Computed values

At the hybrid DFT (HSE06) level, Zn2SiO4 in I-42d shows a calculated bandgap energy of 4.69 eV. In experiments on Zn2SiO4 (willemite, R-3), the band gap is 5.4 eV. According to Boltzmann equation in PET-MAD, on a structure that the potential relaxed and DFT didn't, RbAlSe2 in C2/c (temperature: 300) has a direction-averaged lattice thermal conductivity at 300 K from the phonon BTE with a machine-learning interatomic potential of 1.02 W/mK, a MLIP-BTE lattice thermal conductivity κ_L in the best-conducting direction at 300 K of 2.22 W/mK, a smallest eigenvalue of κ_lat (ML potential, phonon BTE, T = 300 K) of 0.40 W/mK, a κ_L anisotropy (max/min) at 300 K from the phonon BTE with an ML potential of 5.55, a mean lattice contribution to the thermal conductivity at 300 K with all elements monoisotopic (Boltzmann equation, machine-learnt potential) of 1.03 W/mK and an average phonon linewidth as a percentage of frequency at 300 K from a BTE calculation with a machine learning potential (MLP) of 4.8 %. At the optB86b-vdW level, YScSe4 in P4mm shows a ρ_calc of 5.81 g/cc, an energy above the lowest-energy combination of other phases of 71 meV/atom and a density of states at the Fermi energy of 0.19 per eV per atom. At the DFT (PBEsol) level, Zr3Re3SiP2 in P-62m shows a square-wire resistivity ρ (w = 8 nm, T = 300 K) of 42.6 μΩ·cm. At the DFT (PBEsol) level, the dysprosium tungsten nitride DyWN2 in C2/m shows an isochoric thermal pressure coefficient γ_V at 300 K calculated with PBEsol of 4.41 MPa/K and a magnitude of the average linear CTE at 300 K from PBEsol of 5.8 ppm/K. At the r2SCAN, averaged at 300 K level, TlSbSe2 in C2/c shows a mean hole effective mass m_h* of 0.62 m0. At the PBEsol, harmonic level, LaAu3In4 in P4/mmm (element: La) shows a lowest Γ-point optical phonon frequency (PBEsol, negative if imaginary) of 33 1/cm, a GGA-PBEsol frequency of the top Gamma-point phonon excluding the LO shift of 163 1/cm, a PBEsol frequency of the softest cell-doubling mode (negative values denote imaginary modes) of 21 1/cm, a largest imaginary phonon frequency from PBEsol (shown as negative, 0 if none) of 0 1/cm, an upper edge of the PBEsol phonon spectrum of 182 1/cm and a mean vibrational frequency calculated with the PBEsol functional of 96 1/cm. At the r2SCAN+rVV10 level, LiGeBr3 in Pnma shows a ρ_calc of 4.19 g/cc and a cohesive energy of 3.05 eV/atom. At the DFT (r2SCAN) level, 1T-NbSe2 in P-3m1 shows a hyperbolic window width ΔE of 0.28 eV, a chroma C* of 17, a color coordinate L* of 61, a red–green coordinate a* of 12, a CIE 1976 colour parameter b* of 12 and a lowest principal plasma energy of 2.04 eV. At the DFT (r2SCAN) level, NaAg2SbO4 in P2/c (temperature: 300) shows a lattice thermal conductivity along the most conductive direction at 300 K (BTE, r2SCAN) of 1.79 W/mK, a smallest eigenvalue of the κ_L tensor at 300 K (r2SCAN-BTE) of 0.97 W/mK, a ratio of largest to smallest principal lattice thermal conductivity at 300 K from the phonon Boltzmann equation at the r²SCAN level of 1.84, an isotopically pure average lattice thermal conductivity at 300 K (r2SCAN, BTE) of 1.28 W/mK, a r2SCAN average phonon linewidth-to-frequency ratio at 300 K of 4.7 % and an off-diagonal share of κ_lat at 300 K with the r2SCAN meta-GGA of 22 %. According to vdW-DF-cx, intermetallic KBi in Pmma has a ρ_calc of 6.05 g/cc, an energy above the lowest-energy combination of other phases of 11 meV/atom and a density of states at the Fermi energy of 0.29 per eV per atom. At the DFT (PBEsol) level, intermetallic LaNi3Rh2 in Cmmm shows a phonon-limited temperature coefficient of resistivity α (300 K) of 0.36 % per K. At the r2SCAN+rVV10 with independent particles and HSE06's gap, where absorption reaches 1 per μm level, Rb2SBr6 in Fm-3m (gap: HSE06, wavelength: 589, thickness: 500) (remark: by direct transitions alone, 0.35 eV above the indirect gap) shows an E(α = 1 μm⁻¹) of 2.35 eV. According to DFT (PBEsol), Pt3C2O2 in P-31m (wavelength: 1064, thickness: 10) has a CIE 1976 colour parameter b* of 2, a chroma C* of 4, a flat-surface absorptance averaged over the solar spectrum of 49 %, a luminous transmittance in daylight (10 nm film) of 48 %, a hyperbolic window width ΔE of 1.28 eV and a difference in reflectivity between polarization directions at a wavelength of 1064 nm of 48 points. At the PBE+U level, rhombohedral BiFeO3 in R3c (remark: without LO-TO splitting) shows a maximum zone-center phonon frequency (no LO-TO splitting) of 595 1/cm. Experiment gives BiFeO3 (R3c) a highest zone-centre phonon of 525 cm⁻¹ (rhombohedral R3c, bulk sample, E mode, Raman spectroscopy). According to DFT (r2SCAN), BaMgSnS4 in I-4 has a lightest principal electron mass of 0.79 m0, a m*_e along the heaviest axis of 0.89 m0, a conduction-band density of states effective mass of 0.80 m0, a vertical energy gap from the conduction band edge to the next band up of 1.84 eV, a minimum interband spacing to the next-higher band over near-edge electron states of 1.12 eV and a smallest principal effective mass of holes of 1.14 m0.